crystal	symmetry	method	result
Li2Ti4O9	P-3c1	r2SCAN meta-GGA	mass density 3.85 g/cc; energy relative to competing phases 5 meV atom⁻¹; atomization energy per atom 6.30 eV atom⁻¹
Bi4Sb3Te	Pm	r2SCAN+rVV10	mass density 8.47 g/cc; energy relative to competing phases 53 meV atom⁻¹; atomization energy per atom 2.65 eV atom⁻¹; total density of states (TDOS) at E_F 0.51 per eV per atom
AlMo4S8	F-43m	GGA-PBEsol	mass density 4.91 g/cc; energy relative to competing phases 23 meV atom⁻¹; total density of states (TDOS) at E_F 0.76 per eV per atom
Ho3VO6	R-3	r2SCAN+U	mass density 7.98 g/cc; energy relative to competing phases 19 meV atom⁻¹
1T-HfTe2	P-3m1	r2SCAN meta-GGA	mass density 7.38 g/cc; energy relative to competing phases -144 meV atom⁻¹; atomization energy per atom 4.63 eV atom⁻¹; total density of states (TDOS) at E_F 0.08 per eV per atom
Ti3Fe	Immm	r2SCAN meta-GGA	mass density 5.48 g/cc; energy relative to competing phases 37 meV atom⁻¹; atomization energy per atom 4.76 eV atom⁻¹; total density of states (TDOS) at E_F 0.87 per eV per atom
Ti2ON	P4/mmm	r2SCAN meta-GGA	mass density 5.46 g/cc; energy relative to competing phases 130 meV atom⁻¹; atomization energy per atom 6.49 eV atom⁻¹; total density of states (TDOS) at E_F 0.52 per eV per atom
Na3RhF6	Fm-3m	r2SCAN+rVV10	mass density 3.51 g/cc; energy relative to competing phases 113 meV atom⁻¹; atomization energy per atom 3.94 eV atom⁻¹
Sc6CoTe2	P-62m	r2SCAN meta-GGA	mass density 4.96 g/cc; energy relative to competing phases -8 meV atom⁻¹; atomization energy per atom 4.41 eV atom⁻¹; total density of states (TDOS) at E_F 0.68 per eV per atom
HoIn2	Cmmm	r2SCAN meta-GGA	mass density 8.80 g/cc; energy relative to competing phases 6 meV atom⁻¹; total density of states (TDOS) at E_F 0.43 per eV per atom
DyNbO4	I4_1/a	HSE06 hybrid DFT	mass density 7.19 g/cc; energy relative to competing phases -99 meV atom⁻¹
IrCuAl2	Cmme	r2SCAN meta-GGA	mass density 9.68 g/cc; energy relative to competing phases -39 meV atom⁻¹; atomization energy per atom 5.27 eV atom⁻¹; total density of states (TDOS) at E_F 0.08 per eV per atom
LiHf3Se6	P-31m	r2SCAN+rVV10	mass density 7.27 g/cc; energy relative to competing phases -1 meV atom⁻¹; atomization energy per atom 5.33 eV atom⁻¹; total density of states (TDOS) at E_F 0.30 per eV per atom
BaAu2P4	Fddd	r2SCAN meta-GGA	mass density 6.67 g/cc; energy relative to competing phases -40 meV atom⁻¹; atomization energy per atom 3.79 eV atom⁻¹
Mg2GaSbO6	R3	r2SCAN meta-GGA	mass density 5.38 g/cc; energy relative to competing phases 28 meV atom⁻¹; atomization energy per atom 4.87 eV atom⁻¹
Sb2As3Se9	P21/c	r2SCAN+rVV10	mass density 4.95 g/cc; energy relative to competing phases 118 meV atom⁻¹; atomization energy per atom 2.85 eV atom⁻¹